{"compound": "CaPd4Ge2", "space_group": "No. 136", "system": "substitutional Au impurity at the Pd site (Au_Pd), 1 out of 16", "method": "r2SCAN+rVV10", "substitution energy E_sub [eV]": 0.59}
{"compound": "LaRuPdSi2", "space_group": "No. 119", "system": "substitutional Y impurity at the La site (Y_La), 1 out of 9", "method": "r²SCAN", "substitution energy E_sub [eV]": -0.21}
{"compound": "GaAl3B2P6", "space_group": "No. 5", "system": "substitutional Si impurity at the P site (Si_P) (next to 2 Al and 2 B), 1 out of 18", "method": "optB86b-vdW", "remark": "doubtful: it includes the strain energy of another functional's geometry", "substitution energy E_sub [eV]": 1.64}
{"compound": "CrZn6", "space_group": "I4/mmm", "system": "Al substituting for Zn (site 1 of 2), 1 in 24", "method": "PBEsol", "substitution energy E_sub [eV]": -0.51}